Calculated properties

formula  case  theory  remark  net reaction energy per atom removed [eV]
alpha-AlF<sub>3</sub> (01-12) slab with one surplus AlF<sub>3</sub> formula unit on the surface  reaction Al* + 3 F* + 3 HNMe2(g) → Al(NMe2)3(g) + 3 HF(g) at the added Al atom (originally bonded to 5 F), 1.92 nm² cell  ωB97M-V//r2SCAN+rVV10  r2SCAN+rVV10 missed its lab check on which materials etch  6.40
HfF<sub>4</sub>(100) surface  reaction Hf* + 4 F* + 2 CO(g) → Hf vacancy + HfF4(CO)2(g) at a top Hf atom (originally bonded to 6 F), 1.52 nm² cell  HSE06-D3(BJ)//r2SCAN+rVV10  not checked against measurements  2.68
α-Al<sub>2</sub>O<sub>3</sub>(0001) slab with a fluorinated surface holding 15.3 F per nm²  reaction Al* + 3 F* + THF(g) → Al vacancy + AlF3(THF)(g) at a top Al atom (originally bonded to 3 O and 3 F), 1.37 nm² cell  r2SCAN+rVV10  not checked against measurements  3.05
fluorinated wurtzite ZnO (10-10) surface with an F coverage of 11.9 nm⁻²  reaction Zn* + 2 F* + Ga(NMe2)3(g) → Zn vacancy + ZnF(NMe2)(g) + GaF(NMe2)2(g) at a top Zn atom (originally bonded to 4 F and 1 O), 1.34 nm² cell  RPBE//r2SCAN+rVV10  r2SCAN+rVV10 missed its lab check on which materials etch; the surface is metastable, as it has a lower form  1.11